- one niobium atom incorporated on the aluminum sublattice of NiAl at 2.1 Å below the Al/Ni-terminated (110) face: rev-vdW-DF2 Nb height above the topmost atoms of the clean surface -2.03 angstrom, off-site relaxation distance of niobium 0.10 angstrom, shortest Nb–Ni distance 2.44 angstrom, shortest Nb–Al distance 2.91 angstrom, AIM atomic charge q_Nb 0.97 e, greatest distance moved by a host atom 0.12 angstrom